Calculated properties

- Al$_{3}$GaN$_{4}$ (Pm$\bar{3}$m), Mg$_{Ga}$, 1/4 substitution: PBEsol substitution energy -0.44 eV
- SrLaGaO$_{4}$ (I4mm), Zn$_{Ga}$, 1/5 substitution: PBEsol substitution energy 2.92 eV
- ZrSiS (P4/nmm), Ti$_{Zr}$, 1-in-8 doping, with -2.4% equibiaxial strain parallel to (001): PET-OMAD-S (machine-learned potential) substitution energy 0.73 eV
- Cs$_{2}$SnBrI$_{5}$ (I4mm), Sb$_{Sn}$, 1/4 substitution: PBEsol substitution energy 0.64 eV
- NiSi (Pmmn), Pt substituting for Ni, 1 in 16: PBEsol substitution energy 0.05 eV
- MgZn$_{2}$O$_{3}$ (P3m1), Ga$_{Zn}$ (site 3 of 4), 1/12 substitution: PET-OMat-S (machine-learned potential) substitution energy -0.09 eV
- GeSi$_{5}$N$_{8}$ (R$\bar{3}$m), Sb$_{Si}$ (4-fold site), 1/20 substitution: SevenNet-0 (machine-learned potential) substitution energy 3.95 eV
- ZrCuSi$_{2}$ (P4/nmm), As$_{Si}$ (4-fold site), 1/16 substitution: PBEsol substitution energy -0.45 eV
- 6H-SiC, P$_{Si}$ (site 1 of 3), 1/24 substitution: PBEsol substitution energy 1.65 eV
- Ti$_{4}$Nb$_{3}$Al$_{9}$ (P4/mmm), Mn$_{Ti}$ (site 2 of 3), 1/8 substitution: PBEsol substitution energy 0.58 eV
- SnGe (P3m1), Si$_{Ge}$ (next to 4 Ge), 1/12 substitution: PBEsol (remark: doubtful: it includes the strain energy of another functional's geometry) substitution energy 0.23 eV
- VSi$_{3}$C$_{4}$ (P3m1), B$_{C}$ (site 4 of 4), 1/16 substitution: SevenNet-l3i5 (machine-learned potential) substitution energy 1.36 eV
- Al$_{2}$O$_{3}$ (R$\bar{3}$), Zn$_{Al}$ (site 1 of 3), 1/16 substitution: PET-OMat-S (machine-learned potential) substitution energy 5.55 eV
- HfSiC$_{2}$ (Cm), Al$_{Si}$ (site 1 of 4), 1/12 substitution: PBEsol substitution energy 0.70 eV
- Pb2CuTeO6 (I4/m), P substituting for O (1-fold site), 1 in 30: PBEsol substitution energy 4.02 eV
- Mg$_{4}$HfN$_{4}$ (P$\bar{4}$3m), C$_{N}$, 1/16 substitution: revTPSS (remark: doubtful: it includes the strain energy of another functional's geometry) substitution energy 3.80 eV
- β-NbNO, F$_{O}$, 1/8 substitution: PBE (remark: doubtful: it includes the strain energy of another functional's geometry) substitution energy -0.05 eV
- SrZn$_{2}$P$_{2}$ (P$\bar{3}$m1), Ge$_{P}$, 1/12 substitution: PBEsol substitution energy 1.59 eV
- In3Ga2AlAs6 (P3m1), Sn substituting for As (site 6 of 6), 1 in 18: PBEsol (remark: doubtful) substitution energy 1.61 eV
- Nb2WCN2 (No. 156), Se incorporated on the C sublattice (Se_{C}), 1 of 4 replaced: LDA (remark: doubtful: it includes the strain energy of another functional's geometry) substitution energy 3.93 eV
- Sr2SnS4 (Ama2), Ga substituting for Sn, 1 in 4: TPSS (remark: doubtful: it includes the strain energy of another functional's geometry) substitution energy 0.85 eV
- SrAg$_{2}$ZrTe$_{4}$ (Cmm2), Ca$_{Ag}$, 1/8 substitution: PBE substitution energy -2.23 eV
- Nb$_{3}$B$_{2}$ (P4/mbm), O$_{B}$, 1/12 substitution: PBEsol (remark: doubtful: it includes the strain energy of another functional's geometry) substitution energy -0.32 eV
- In$_{2}$Ga$_{4}$P$_{3}$Sb$_{3}$ (Pmm2), Zn$_{Ga}$ (next to 4 Sb), 1/8 substitution: r2SCAN substitution energy 0.29 eV
- IrCuAl4 (I422), Cd substituting for Al, 1 in 16: PET-OMat-S (machine-learned potential) substitution energy 0.75 eV
- ZnSiP$_{2}$ (R3m), Se$_{P}$ (next to 1 Si and 3 Zn), 1/14 substitution: PBEsol substitution energy -0.33 eV
- GeSiC$_{2}$ (P$\bar{4}$m2), Sb$_{Ge}$, 1/8 substitution: r2SCAN substitution energy 3.14 eV
- HfZrN$_{2}$ (P$\bar{1}$), C$_{N}$ (next to 4 Hf and 2 Zr), 1/16 substitution: r2SCAN (remark: doubtful: it includes the strain energy of another functional's geometry) substitution energy 1.20 eV
- Sc$_{3}$YAl$_{2}$N$_{6}$ (C2), Mg$_{Al}$ (6-fold site), 1/6 substitution: r2SCAN substitution energy 1.47 eV
- Mn$_{3}$Sn (P6$_{3}$/mmc), Ga$_{Sn}$, 1/6 substitution: PBE (remark: doubtful: it includes the strain energy of another functional's geometry) substitution energy -0.18 eV
- MgZnO$_{2}$ (Cm), La$_{Mg}$ (site 2 of 3), 1/6 substitution: PBEsol substitution energy 0.44 eV
- WMoSi$_{4}$ (P2), Nb$_{W}$ (site 2 of 2), 1/6 substitution: PBEsol substitution energy -0.89 eV